Hf on Al's site near the interface of amorphous HfO2 on amorphous Al2O3 (1.1 Å into the amorphous Al2O3 from interface 1, at a site bonded to 5 O) was studied in HSE06 (remark: one site in one model; shallow levels aren't counted), where its stable charge with the Fermi level at the VBM of amorphous HfO2 equals 1 e and its stable charge with the Fermi level at the CBM of amorphous HfO2 equals -1 e. an O vacancy with added H near the interface of amorphous HfO2 on amorphous SiO2 (model 2) (1.0 Å into the amorphous HfO2 from interface 1) was studied in r2SCAN (remark: one site in one model; shallow levels aren't counted; the passivant doesn't stay bonded at the defect; a nearby site is lower; a lower state of another sort isn't counted; its depth differs with its charge), where its stable charge with the Fermi level at the VBM of amorphous HfO2 equals 3 e and its stable charge with the Fermi level at the CBM of amorphous HfO2 equals 1 e.